Calculated properties

According to r2SCAN-D4//ωB97X-D3(BJ), the gas-phase dissociative ionization e⁻ + Cu(OMe)2 → Cu(OMe)⁺ + OCH3 + 2 e⁻ (remark: not checked against measurements) has a thermodynamic threshold (T = 0 K) of 11.29 eV.
According to B2GP-PLYP-D3(BJ)//ωB97X-D3(BJ), the gas-phase dissociative electron attachment e⁻ + FeBr(CO)3 → Fe(CO)3⁻ + Br (remark: not checked against measurements; a ground state's spin is unsure; spin-contaminated) has a thermodynamic threshold (T = 0 K) of 1.61 eV.
According to B2GP-PLYP-D3(BJ)//ωB97X-D3(BJ), the gas-phase dissociative electron attachment e⁻ + Ru(OMe) → Ru⁻ + OCH3 (remark: not checked against measurements; an atom's spin-orbit lowering may be too small) has a thermodynamic threshold (T = 0 K) of 1.92 eV.
According to ωB97M-V//ωB97X-D3(BJ), the gas-phase dissociative ionization e⁻ + SnHEt → SnEt + H⁺ + 2 e⁻ (remark: not checked against measurements) has a thermodynamic threshold (T = 0 K) of 16.06 eV.
At the B2GP-PLYP-D3(BJ)//ωB97X-D3(BJ) level, the gas-phase dissociative electron attachment e⁻ + c-C4F7 → c-C4F6 + F⁻ (parent molecule: heptafluorocyclobutyl radical) (remark: not checked against measurements) shows a thermodynamic threshold (T = 0 K) of -1.18 eV.
At the CCSD(T)//ωB97X-D3(BJ) level, the gas-phase electron–FeF3 collision process yielding the FeF2⁺ fragment ion, a neutral F atom and 2 free electrons (remark: not checked against measurements) shows a thermodynamic threshold (T = 0 K) of 14.47 eV.
According to PBE0-D3(BJ)//ωB97X-D3(BJ), dissociative electron capture by gaseous ReO3F to give ReO2F + O⁻ (remark: not checked against measurements) has a thermodynamic threshold (T = 0 K) of 4.56 eV.
At the ωB97M-V//ωB97X-D3(BJ) level, electron-impact ion-pair formation of Be⁺ and S⁻ from gas-phase BeS (remark: not checked against measurements) shows a thermodynamic threshold (T = 0 K) of 10.21 eV.
At the r2SCAN-D4//ωB97X-D3(BJ) level, the gas-phase dissociative electron attachment e⁻ + Ni(MeCp) → Ni⁻ + MeCp (remark: not checked against measurements) shows a thermodynamic threshold (T = 0 K) of 1.64 eV.
At the ωB97M-V//ωB97X-D3(BJ) level, the gas-phase dissociative ionization e⁻ + Si(OH)(OEt) → Si(OH) + OEt⁺ (rearranged) + 2 e⁻ (remark: not checked against measurements) shows a thermodynamic threshold (T = 0 K) of 11.09 eV.
At the B2GP-PLYP-D3(BJ)//ωB97X-D3(BJ) level, the gas-phase ion-pair formation e⁻ + MoO2(NH2)2 → MoO2(NH2)⁺ + NH2⁻ + e⁻ (remark: not checked against measurements) shows a thermodynamic threshold (T = 0 K) of 11.47 eV.
At the CCSD(T)//ωB97X-D3(BJ) level, the gas-phase dissociative electron attachment e⁻ + HCS → CS⁻ + H (remark: not checked against measurements) shows a thermodynamic threshold (T = 0 K) of 2.07 eV.
According to CCSD(T)//ωB97X-D3(BJ), the gas-phase ion-pair formation e⁻ + MoMeCl3 → MoMeCl2⁺ + Cl⁻ + e⁻ (remark: not checked against measurements) has a thermodynamic threshold (T = 0 K) of 8.58 eV.
At the PBE0-D3(BJ)//ωB97X-D3(BJ) level, the gas-phase dissociative ionization e⁻ + Ti(SH)3 → Ti(SH)2 + SH⁺ + 2 e⁻ (remark: not checked against measurements) shows a thermodynamic threshold (T = 0 K) of 13.72 eV.
According to PBE0-D3(BJ)//ωB97X-D3(BJ), dissociative electron capture by Ga(CF3)2 in the gas phase giving Ga(CF3) + CF3⁻ (remark: not checked against measurements) has a thermodynamic threshold (T = 0 K) of -0.38 eV.
At the B2GP-PLYP-D3(BJ)//ωB97X-D3(BJ) level, the gas-phase electron–RuHCl3 collision process yielding the RuHCl2⁺ fragment ion, a neutral Cl atom and 2 free electrons (remark: not checked against measurements; a ground state's spin is unsure) shows a thermodynamic threshold (T = 0 K) of 12.16 eV.
According to PBE0-D3(BJ)//ωB97X-D3(BJ), the SiFI + Cl⁺ + 2e⁻ channel in the electron ionization of gas-phase SiFClI (remark: not checked against measurements) has a thermodynamic threshold (T = 0 K) of 15.97 eV.
According to r2SCAN-D4//ωB97X-D3(BJ), the gas-phase dissociative ionization e⁻ + BH2(NMe3) → BH(NMe3)⁺ + H + 2 e⁻ (remark: not checked against measurements) has a thermodynamic threshold (T = 0 K) of 9.79 eV.
According to ωB97M-V//ωB97X-D3(BJ), the gas-phase ion-pair formation e⁻ + Ta(NtBu)Br → TaBr⁻ + NtBu⁺ (rearranged) + e⁻ (remark: not checked against measurements; a ground state's spin is unsure; spin-contaminated) has a thermodynamic threshold (T = 0 K) of 10.54 eV.
At the PBE0-D3(BJ)//ωB97X-D3(BJ) level, the gas-phase dissociative ionization e⁻ + InFCl2 → InFCl + Cl⁺ + 2 e⁻ (remark: not checked against measurements) shows a thermodynamic threshold (T = 0 K) of 16.53 eV.
According to B2GP-PLYP-D3(BJ)//ωB97X-D3(BJ), the gas-phase dissociative ionization e⁻ + RhF2Cl → RhF2 + Cl⁺ + 2 e⁻ (remark: not checked against measurements) has a thermodynamic threshold (T = 0 K) of 14.87 eV.
According to B2GP-PLYP-D3(BJ)//ωB97X-D3(BJ), the gas-phase dipolar dissociation e⁻ + Rh(CO)(PH3) → Rh(PH3)⁻ + CO⁺ + e⁻ (remark: not checked against measurements; a ground state's spin is unsure) has a thermodynamic threshold (T = 0 K) of 15.57 eV.
According to B2GP-PLYP-D3(BJ)//ωB97X-D3(BJ), the gas-phase dissociative electron attachment e⁻ + C3H8 → C2H5⁻ + CH3 (parent molecule: propane) (remark: not checked against measurements) has a thermodynamic threshold (T = 0 K) of 3.99 eV.
At the ωB97M-V//ωB97X-D3(BJ) level, the gas-phase dissociative electron attachment e⁻ + SiCl3(OMe) → SiCl2(OMe) + Cl⁻ (remark: not checked against measurements) shows a thermodynamic threshold (T = 0 K) of 1.31 eV.
According to B2GP-PLYP-D3(BJ)//ωB97X-D3(BJ), the electron-induced dipolar dissociation of gaseous CoBr(CO) into Br⁻ and Co(CO)⁺ (remark: not checked against measurements) has a thermodynamic threshold (T = 0 K) of 7.77 eV.
At the CCSD(T)//ωB97X-D3(BJ) level, the gas-phase DEA reaction e⁻ + ScI → Sc + I⁻ (remark: not checked against measurements; a ground state's spin is unsure) shows a thermodynamic threshold (T = 0 K) of -0.08 eV.
At the PBE0-D3(BJ)//ωB97X-D3(BJ) level, the gas-phase dissociative electron attachment e⁻ + Zn(OH)(acac) → Zn(OH) + acac⁻ (acac: acetylacetonato) (remark: not checked against measurements) shows a thermodynamic threshold (T = 0 K) of 1.31 eV.
According to B2GP-PLYP-D3(BJ)//ωB97X-D3(BJ), dissociative electron capture by gaseous CH2ClI to give CH2Cl + I⁻ (remark: not checked against measurements) has a thermodynamic threshold (T = 0 K) of -0.88 eV.
At the ωB97M-V//ωB97X-D3(BJ) level, the gas-phase dissociative electron attachment e⁻ + CF3OCF=CF2 → CF2CFO⁻ + CF3 (parent molecule: perfluoro(methyl vinyl ether)) (remark: not checked against measurements) shows a thermodynamic threshold (T = 0 K) of 0.38 eV.
According to PBE0-D3(BJ)//ωB97X-D3(BJ), the gas-phase dissociative ionization e⁻ + Rh(EtCp)2 → Rh(EtCp)⁺ + EtCp + 2 e⁻ (remark: not checked against measurements) has a thermodynamic threshold (T = 0 K) of 10.02 eV.
At the CCSD(T)//ωB97X-D3(BJ) level, the gas-phase dissociative electron attachment e⁻ + InEtCl → InEt⁻ + Cl (remark: not checked against measurements) shows a thermodynamic threshold (T = 0 K) of 2.60 eV.
At the PBE0-D3(BJ)//ωB97X-D3(BJ) level, the gas-phase dissociative electron attachment e⁻ + HfBr3 → HfBr2 + Br⁻ (remark: not checked against measurements) shows a thermodynamic threshold (T = 0 K) of 1.30 eV.